First-principles data

Crystal	Symmetry	Case	Theory	Result
Pb2Cd2Se2TeS	P4/mmm	-	PET-MAD-S 1.6 (machine-learned potential)	lowest optical phonon frequency at Γ (imaginary shown as negative) -41.48 cm^-1
In4P2AsSb	P-4m2	-0.75% biaxial strain in the (001) plane	GGA-PBEsol	lowest optical phonon frequency at Γ (imaginary shown as negative) 38.99 cm^-1
LiNa2CuS2	#187	-	PET-OMat-S (machine-learned potential)	lowest optical phonon frequency at Γ (imaginary shown as negative) 81.84 cm^-1
Al5P2As2Sb	#119	-	GGA-PBEsol	lowest optical phonon frequency at Γ (imaginary shown as negative) 58.51 cm^-1
GdLaPd4	#216	-	PET-OMat-S (machine-learned potential)	lowest optical phonon frequency at Γ (imaginary shown as negative) 35.25 cm^-1
TlScS2	#194	-1% (0001) biaxial strain	GGA-PBEsol	lowest optical phonon frequency at Γ (imaginary shown as negative) 35.22 cm^-1; mean clamped-ion dielectric constant 9.585; orientationally averaged refractive index in the long-wavelength limit 3.096
Ta3Mo	P4/mmm	-0.75% biaxial strain in the (001) plane	LDA	lowest optical phonon frequency at Γ (imaginary shown as negative) 130.8 cm^-1
VMoN2	#187	-1% (0001) biaxial strain	MACE-MPA-0 (machine-learned potential)	lowest optical phonon frequency at Γ (imaginary shown as negative) 98.89 cm^-1
Ag2AlGaSe4	#82	-	GGA-PBE	lowest optical phonon frequency at Γ (imaginary shown as negative) 27.56 cm^-1
Y2S2Se	#164	-	PET-OMat-S+D3(BJ) (machine-learned potential)	lowest optical phonon frequency at Γ (imaginary shown as negative) -41.74 cm^-1
PbSnC2	P-4m2	-	optB88-vdW	lowest optical phonon frequency at Γ (imaginary shown as negative) 103.6 cm^-1
KRbCd2F6	#225	-	PET-OMat-S (machine-learned potential)	lowest optical phonon frequency at Γ (imaginary shown as negative) -81.92 cm^-1